Simulation summary

[r2SCAN+rVV10] vacuum-separated ZrO2 (100) slab containing 6 cation planes and constructed from the nonpolar orthorhombic structure (space group Pbcn), indexing cell 5.0 × 5.6 × 5.2 Å, biaxial strain: -1.5%, adsorbates: none (remark: not checked against measurements; the Pbcn crystal isn't quite a minimum; the film left that phase as it relaxed, and what it became depends on the search): mean cation Bader charge in cation layer 1 (counted from the surface, mean of both faces) = 2.58 e, mean cation Bader charge in cation layer 2 (counted from the surface, mean of both faces) = 2.66 e, mean cation Bader charge in cation layer 3 (counted from the surface, mean of both faces) = 2.67 e